Task: estimate the r2SCAN meta-GGA result for palladium(IV) fluoride in Pna21.
Answer: bulk modulus 37 GPa

Task: estimate the r2SCAN+U result for Cs3NiO4 in P1 (remark: the magnetic order is undecided).
Answer: largest atomic moment 0.75 μB, magnetisation 0.06 T and lead of parallel spins over the best other order 0.0 meV per magnetic atom

Q: What does HSEsol give for lithium hexafluoroplumbate(IV) in P-31m?
A: The theoretical band gap is 5.65 eV.

Task: estimate the r2SCAN meta-GGA result for CrCuK2F6 in Fm-3m.
Answer: density 3.77 g/cm³ and cohesive energy 4.19 eV/atom

Task: estimate the HSE06 hybrid DFT result for BeB2CN4 in I-4.
Answer: theoretical band gap 5.28 eV

Q: What does r2SCAN meta-GGA give for Ga3Hf5 in P63/mcm?
A: The bulk modulus is 128 GPa.

Q: What does HSE06 hybrid DFT give for PaCs3O4 in C2?
A: The theoretical least direct gap is 1.95 eV.

Task: estimate the r2SCAN meta-GGA result for Cs3SrF5 in Amm2.
Answer: net magnetic moment 0.00 μB per atom